Crystal & Space group & Case & Functional & Result \\
\hline
Cs2IrOCl5 & Cmcm & (001) slab, 17.3 Å slab & HSE & average nearest-neighbour interatomic distance 2.491 Å; film thickness measured between the outermost atomic centers 16.36 Å; closest atom–atom distance 1.762 Å \\
Sr2La2CoTe2O12 & R-3 & - & HSE & average nearest-neighbour interatomic distance 2.049 Å; unit cell dimension c 27.01 Å; average bond length from Sr to its 6 closest atoms 2.582 Å \\
HfNb2VC4 & I4/mmm & (100) slab, 4.4 Å slab & r²SCAN & average nearest-neighbour interatomic distance 2.097 Å; film thickness measured between the outermost atomic centers 2.451 Å; closest atom–atom distance 1.966 Å \\
Mo5Ag & P2/m & (100) slab, 10.7 Å slab & r²SCAN & average nearest-neighbour interatomic distance 2.557 Å; film thickness measured between the outermost atomic centers 9.384 Å; closest atom–atom distance 2.362 Å \\
Bi2AsS2 & C2/m & (010) slab, 8.1 Å slab & HSE & average nearest-neighbour interatomic distance 2.559 Å; film thickness measured between the outermost atomic centers 7.080 Å; closest atom–atom distance 2.413 Å \\
Fe2PtNi & I-4m2 & (100) surface, 7.3 Å film & GGA-PBEsol & average nearest-neighbour interatomic distance 2.461 Å; film thickness measured between the outermost atomic centers 5.459 Å; closest atom–atom distance 2.415 Å \\
D019 TiCo3 & - & (0001) slab, 8.2 Å slab & GGA-PBEsol & average nearest-neighbour interatomic distance 2.449 Å; film thickness measured between the outermost atomic centers 6.054 Å; closest atom–atom distance 2.439 Å \\
Na2MgSnSe4 & I-4 & (100) slab, 13.8 Å slab & GGA-PBEsol & average nearest-neighbour interatomic distance 2.625 Å; film thickness measured between the outermost atomic centers 13.18 Å; closest atom–atom distance 2.460 Å \\
LaCrAs2 & R-3m & (11-20) slab, 8.0 Å slab & r²SCAN & average nearest-neighbour interatomic distance 2.643 Å; film thickness measured between the outermost atomic centers 6.198 Å; closest atom–atom distance 2.500 Å \\
Ir3Co4 & R3m & (11-20) surface, 5.2 Å film & GGA-PBEsol & average nearest-neighbour interatomic distance 2.388 Å; film thickness measured between the outermost atomic centers 3.747 Å; closest atom–atom distance 2.303 Å \\
HfZrSe3Te & C2/m & sheet, 3 layers & HSE06+D3 & average nearest-neighbour interatomic distance 2.701 Å; geometric thickness (center to center of the outermost atoms) 16.87 Å; mean interlayer d-spacing 6.571 Å \\
aluminium & - & (0001)-oriented film, ~14 Å thick, outermost Al replaced by Ti & GGA-PBEsol & average nearest-neighbour interatomic distance 2.806 Å; geometric thickness (center to center of the outermost atoms) 11.78 Å; nearest-neighbor distance between a substituted site and the rest of the film 2.794 Å \\
Co3PtNi3 & P63/m & (0001) surface, 10.2 Å film & r²SCAN & average nearest-neighbour interatomic distance 2.462 Å; film thickness measured between the outermost atomic centers 8.431 Å; closest atom–atom distance 2.435 Å \\
Ba2Ga3Si & P-6m2 & (11-20) slab, 8.6 Å slab & r²SCAN & average nearest-neighbour interatomic distance 2.788 Å; film thickness measured between the outermost atomic centers 7.075 Å; closest atom–atom distance 2.404 Å \\
SrAg2Te2 & P-3m1 & (11-20) slab, 6.9 Å slab & HSE & average nearest-neighbour interatomic distance 2.885 Å; film thickness measured between the outermost atomic centers 4.997 Å; closest atom–atom distance 2.765 Å \\
Ca2Ag3In2 & C2/m & (100) slab, 5.1 Å slab & r²SCAN & average nearest-neighbour interatomic distance 2.911 Å; film thickness measured between the outermost atomic centers 3.240 Å; closest atom–atom distance 2.755 Å \\
Ca2Au3Zn6 & P-62m & (10-10) slab, 13.2 Å slab & r²SCAN & average nearest-neighbour interatomic distance 2.642 Å; film thickness measured between the outermost atomic centers 11.79 Å; closest atom–atom distance 2.502 Å \\
Ag2PbBr4 & C2/m & (110) surface, 4.2 Å film & r²SCAN & average nearest-neighbour interatomic distance 2.583 Å; film thickness measured between the outermost atomic centers 3.597 Å; closest atom–atom distance 2.516 Å \\
KPtO6I & P312 & (11-20) slab, 5.2 Å slab & HSE & average nearest-neighbour interatomic distance 1.906 Å; film thickness measured between the outermost atomic centers 4.517 Å; closest atom–atom distance 1.767 Å \\
strontium tungsten oxide & Cmc21 & (110) slab, 3.7 Å slab & GGA-PBEsol & average nearest-neighbour interatomic distance 1.889 Å; film thickness measured between the outermost atomic centers 2.737 Å; closest atom–atom distance 1.768 Å \\
Ti2CuAl4 & R3m & (11-20) slab, 7.0 Å slab & r²SCAN & average nearest-neighbour interatomic distance 2.660 Å; film thickness measured between the outermost atomic centers 5.600 Å; closest atom–atom distance 2.476 Å \\
Ta2Pt4Ni3 & C2/m & (001) slab, 15.1 Å slab & r²SCAN & average nearest-neighbour interatomic distance 2.604 Å; film thickness measured between the outermost atomic centers 14.06 Å; closest atom–atom distance 2.547 Å \\
Sc3Rh2Ag & P4/mmm & (110) slab, 6.8 Å slab & r²SCAN & average nearest-neighbour interatomic distance 2.721 Å; film thickness measured between the outermost atomic centers 4.629 Å; closest atom–atom distance 2.582 Å \\
Co2Ag2Cu & R3m & (11-20) surface, 8.0 Å film & r²SCAN & average nearest-neighbour interatomic distance 2.478 Å; film thickness measured between the outermost atomic centers 7.117 Å; closest atom–atom distance 2.285 Å \\
Nb6Mn5Ru & Immm & (001) surface, 12.9 Å film & GGA-PBEsol & average nearest-neighbour interatomic distance 2.559 Å; film thickness measured between the outermost atomic centers 10.90 Å; closest atom–atom distance 2.430 Å \\
ScZrP2 & R-3m & (11-20) slab, 9.2 Å slab & r²SCAN & average nearest-neighbour interatomic distance 2.579 Å; film thickness measured between the outermost atomic centers 7.662 Å; closest atom–atom distance 2.485 Å \\
Ca3Pd2Au & Cmmm & (010) surface, 14.8 Å film & r²SCAN & average nearest-neighbour interatomic distance 2.958 Å; film thickness measured between the outermost atomic centers 12.79 Å; closest atom–atom distance 2.882 Å \\
CaBiS2Br & C2/m & (010) slab, 6.0 Å slab & HSE & average nearest-neighbour interatomic distance 2.647 Å; film thickness measured between the outermost atomic centers 4.142 Å; closest atom–atom distance 2.369 Å \\
Zr3NO & R-3 & (0001) slab, 10.4 Å slab & r²SCAN & average nearest-neighbour interatomic distance 2.178 Å; film thickness measured between the outermost atomic centers 9.689 Å; closest atom–atom distance 2.082 Å \\
Ca5PdAu4 & - & (110)-oriented film, ~8 Å thick, outermost Au replaced by Cu & GGA-PBEsol & average nearest-neighbour interatomic distance 2.943 Å; geometric thickness (center to center of the outermost atoms) 4.999 Å; nearest-neighbor distance between a substituted site and the rest of the film 2.843 Å \\
AuCu3In & Imma & (001) slab, 12.7 Å slab & r²SCAN & average nearest-neighbour interatomic distance 2.531 Å; film thickness measured between the outermost atomic centers 11.07 Å; closest atom–atom distance 2.426 Å \\
Sc5SeS5 & C2/m & (100) slab, 5.5 Å slab & r²SCAN & average nearest-neighbour interatomic distance 2.534 Å; film thickness measured between the outermost atomic centers 3.942 Å; closest atom–atom distance 2.411 Å \\